{"compound": "tetragonal Zn4PdHf", "space_group": "No. 123", "system": "(1 1 0)-oriented surface, 10.6 Å slab", "method": "DFT-LDA", "remark": "doubtful: it includes the strain energy of another functional's geometry", "specific surface energy [J m⁻²]": 1.9}